First-principles data

[HSE06 on r²SCAN geometries] amorphous In-Zn oxide (In:Zn = 2:1), O atom (bonded to 3 In and 1 Zn at 2.09 to 2.33 Å), defect-free, quenched sample 8 (remark: such values missed their lab check; a learned potential made the glass): ¹⁷O quadrupole coupling C_Q (eQV_zz/h) = -3.37 MHz
[LAK on r²SCAN geometries] amorphous Ga-Zn-O with Ga:Zn = 2:1, O atom (bonded to 2 Ga and 1 Zn; 3.51 Å from the defect) at interstitial H (charge +1; as a hydroxyl; nearest metals Ga at 2.4 Å, Ga at 2.6 Å, Zn at 2.6 Å, Ga at 2.6 Å and Zn at 3.2 Å) (remark: such values missed their lab check; a learned potential made the glass): ¹⁷O quadrupole coupling C_Q (eQV_zz/h) = 3.10 MHz
[HSE06 on r²SCAN geometries] a-InGaZnO4 at a low density of 4.75 g/cm³, O atom (bonded to 2 In and 1 Zn; 2.88 Å from the defect) at an O vacancy holding one H (charge +1; as H on metal; the missing O was bonded to 2 In and 1 Ga; nearest metals Ga at 1.7 Å, In at 2.2 Å, In at 2.3 Å, Ga at 3.0 Å and Zn at 3.1 Å) (remark: such values missed their lab check; a learned potential made the glass): ¹⁷O quadrupole coupling C_Q (eQV_zz/h) = 5.42 MHz
[HSE06 on r²SCAN geometries] amorphous In-Zn-O with In:Zn = 5:1, O atom (bonded to 4 In; 2.62 Å from the defect) at an O vacancy holding two H (charge 0; as two H on metals; the missing O was bonded to 2 In and 1 Zn; nearest metals Zn at 1.9 Å, In at 2.2 Å, In at 2.4 Å, Zn at 3.2 Å and In at 3.4 Å) (remark: such values missed their lab check; a learned potential made the glass; the structure isn't a minimum in HSE06): ¹⁷O quadrupole coupling C_Q (eQV_zz/h) = 3.36 MHz
[HSE06 on r²SCAN geometries] amorphous Ga-Zn-O with Ga:Zn = 1:1, O atom (neighbours Ga at 1.84 Å (which has 4 O), Ga at 1.93 Å (5 O), Zn at 2.02 Å (4 O); 2.47 Å from the defect) at an O vacancy with one H 2.4 Å away (charge -1; as H on metal; the missing O was bonded to 1 Ga and 2 Zn; the metals nearest to the vacant site are Ga at 1.4 Å, Zn at 1.6 Å, Zn at 1.7 Å, Ga at 3.3 Å and Ga at 3.4 Å) (remark: such values missed their lab check; a learned potential made the glass; metals trap two of the electrons): ¹⁷O quadrupole coupling C_Q (eQV_zz/h) = -4.90 MHz, electric field gradient asymmetry parameter = 0.70
[r²SCAN] amorphous In-Zn-O with In:Zn = 1:5, O atom (bonded to 3 Zn; to 4 Zn without the defect; 3.45 Å from the defect) at an O vacancy holding two H (charge +2; as one H on metal and a hydroxyl; the missing O was bonded to 4 Zn; nearest metals Zn at 1.7 Å, Zn at 2.0 Å, Zn at 2.2 Å, Zn at 2.6 Å and In at 3.1 Å) (remark: such values missed their lab check; a learned potential made the glass; includes a lasting rearrangement of the glass): ¹⁷O quadrupole coupling C_Q (eQV_zz/h) = 3.20 MHz, electric field gradient asymmetry parameter = 0.54
[HSE06 on r²SCAN geometries] amorphous In-Ga-O with In:Ga = 1:5, O atom (bonded to 1 In and 2 Ga; 2.67 Å from the defect) at interstitial H (charge -1; as H on metal; nearest metals In at 1.8 Å, In at 2.0 Å, Ga at 2.8 Å, Ga at 2.8 Å and In at 3.2 Å) (remark: such values missed their lab check; a learned potential made the glass; usually not the lowest form at this charge; includes a lasting rearrangement of the glass): ¹⁷O quadrupole coupling C_Q (eQV_zz/h) = 3.75 MHz
[r²SCAN] amorphous Ga-Zn oxide (Ga:Zn = 5:1), O atom (bonded to 3 Ga; 3.07 Å from the defect) at an O vacancy with one H 3.9 Å away (charge -1; as H on metal; the missing O was bonded to 2 Ga and 2 Zn; the metals nearest to the vacant site are Ga at 1.4 Å, Ga at 1.7 Å, Ga at 2.1 Å, Ga at 3.0 Å and Ga at 3.6 Å) (remark: such values missed their lab check; a learned potential made the glass; metals trap two of the electrons): ¹⁷O quadrupole coupling C_Q (eQV_zz/h) = -5.81 MHz, electric field gradient asymmetry parameter = 0.88
[HSE06 on r²SCAN geometries] amorphous In-Ga oxide (In:Ga = 2:1), O atom (bonded to 1 In and 2 Ga; 2.80 Å from the defect) at an O vacancy (charge +2; the missing O was bonded to 3 In and 1 Ga; nearest metals In at 2.3 Å, Ga at 2.4 Å, In at 2.5 Å, In at 3.2 Å and Ga at 3.5 Å) (remark: such values missed their lab check; a learned potential made the glass): ¹⁷O quadrupole coupling C_Q (eQV_zz/h) = 4.77 MHz
[HSE06 on r²SCAN geometries] amorphous In-Ga-O with In:Ga = 3:1, O atom (bonded to 3 In and 1 Ga at 1.83 to 2.30 Å), defect-free, quenched sample 6 (remark: such values missed their lab check; a learned potential made the glass): ¹⁷O quadrupole coupling C_Q (eQV_zz/h) = -2.78 MHz